Calculated properties

compound  symmetry  case  functional  remark  ΔE_sub [eV]
Ti-Nb-Co compound Ti₅NbCo₆  C2/m  iridium replacing cobalt (next to 5 Co, 2 Nb and 6 Ti), 1 in 12  BEEF-vdW  doubtful: it includes the strain energy of another functional's geometry  -0.93
CuHg₂GaTe₄ (copper mercury gallium telluride)  I4̄  magnesium replacing copper, 1 in 5  HSE  doubtful: it includes the strain energy of another functional's geometry  -0.62